With HSE06, we obtain for Si-site Ge paired with Si-site B (Ge_Si–B_Si) in β-Si3N4 (space group P63/m) a binding energy for Fermi level at the valence band maximum (energy released on pairing) of 0.16 eV, a binding energy for Fermi level in the middle of the gap (energy released on pairing) of 0.12 eV and a binding energy for neutral defects (energy released on pairing) of 0.16 eV.

Calculations on a Zn-on-P antisite defect (Zn_P) in orthorhombic Sr2ZnP2 (space group Cmc21) (4a position with (x, y, z) = (0, 0.17, 0.72)) with DD-RSH-CAM (remark: further charges may be stable) yield a (-2/-1) charge transition level above the VBM of 1.59 eV and a (-2/-1) charge transition level below the CBM of 0.08 eV.

Calculations on tetragonal ordered Mg0.5Cd0.5SiP2 (space group I-4) with r2SCAN yield an enthalpy of formation of -0.41 eV/atom.

Calculations on a (0001) slab of rhombohedral ZnSnF6 (space group R-3) (terminated by half a plane of Zn, with 3 F beneath, from the bulk band edges) with r2SCAN yield an electron affinity (EA) of 6.02 eV.